When SrNi₂GaSi (space group P4/nmm) is calculated with optB88-vdW (remark: doubtful: it includes the strain energy of another functional's geometry), the energy of formation is -0.5 eV per atom.

When Zn₂SiGeP₂Sb₂ (space group P1) (superlattice, 1/1 stacking) is calculated with GGA-PBEsol, the energy of formation is -0.1 eV per atom.

When Ta₃Nb₃Zn₂ (space group R32) (superlattice, 1/1 stacking) is calculated with SevenNet-0 (machine-learned potential), the energy of formation is 0.0 eV per atom.

We ran r2SCAN meta-GGA on CsNaZn₂P₂ (space group P4mm) and found that its energy of formation is -0.5 eV per atom.

When ScSbIn₂O₆ (space group R3) (superlattice, 1/1 stacking) is calculated with OFR2, the energy of formation is -2.0 eV per atom.

We ran r2SCAN meta-GGA on CrRuFeGa (space group F4̄3m) (remark: doubtful) and found that its energy of formation is 0.0 eV per atom.

We ran PET-MAD-S 1.6 (machine-learned potential) on BaLaCuSe₃ (space group P2₁/m) and found that its energy of formation is -1.9 eV per atom.

When Fe₂CuCo₂NiCdGa (space group P4̄m2) (superlattice, 2/2 stacking) is calculated with SevenNet-l3i5 (machine-learned potential), the energy of formation is 0.0 eV per atom.

When Sc₄CuAuZnAl (space group R3m) (superlattice, 1/1 stacking) is calculated with GGA-PBEsol, the energy of formation is -0.5 eV per atom.

When Cr₂Ru₃Rh₃Zn₄ (space group Pmmm) (superlattice, 1/1 stacking) is calculated with r2SCAN meta-GGA (remark: doubtful: it includes the strain energy of another functional's geometry), the energy of formation is -0.1 eV per atom.

When BaSrPb₂Br₂ (space group R3̄m) (superlattice, 2/2 stacking) is calculated with r2SCAN meta-GGA, the energy of formation is -1.5 eV per atom.

We ran r2SCAN meta-GGA on CsPbAs (space group R3m) and found that its energy of formation is -0.5 eV per atom.